{"compound": "atomic S adsorbed on hydroxylated anatase TiO2(001), with 4.7 terminal OH per nm²", "system": "coverage 0.78 per nm²", "method": "r2SCAN+rVV10", "remark": "the real surface's reconstruction is left out", "adsorbate charge state from Bader charge analysis (net charge, electron gain negative) [e]": 0.14, "vacuum level shift upon adsorption [eV]": -0.04, "absolute Hirshfeld spin moment of the adsorbate [Bohr magnetons]": 0.00}
{"compound": "gaseous SiHMe3", "system": "name: trimethylsilane", "method": "ωB97M-V//ωB97X-D3(BJ)", "C 2p character of the orbital vacated on vertical ionization [%]": 63, "Si 3p character of the orbital vacated on vertical ionization [%]": 18, "H 1s character of the orbital vacated on vertical ionization [%]": 14, "hole-orbital RMS radius (vertical ionisation) [Å]": 1.9}
{"compound": "amorphous Ta₂O₅ surface with an OH density of 4.7 nm⁻²", "system": "reaction O-H* + Hf(MeCp)2Me(OMe) → O-Hf(MeCp)2(OMe)* + CH4 (Hf(MeCp)2Me(OMe) = methoxo(methyl)bis(methylcyclopentadienyl)hafnium), 1.27 nm² cell", "method": "optB88-vdW//r2SCAN+rVV10", "remark": "not checked against measurements; one patch of a glass that a learned potential made; the slab has a lower form", "reaction energy from the separated reactants to the adsorbed products [eV]": -3.42, "E(separated products) − E(separated reactants) [eV]": -3.15, "E_des of the gaseous product [eV]": 0.27}
{"compound": "polar orthorhombic (Pca21) Hf0.5Zr0.5O2 with Gd on 6.25% of the cation sites and compensating vacancies on 1.56% of the O sites", "system": "(001) film at +3% biaxial strain, one quasi-random Hf15Zr15Gd2O63 cell", "method": "r2SCAN+rVV10", "unit-cell volume per cation site [Å³]": 35.42, "mean displacement of the anions along the polar axis from the cubic fluorite positions [Å]": 0.232, "average in-plane stress (positive = tensile, negative = compressive) [GPa]": 10.7}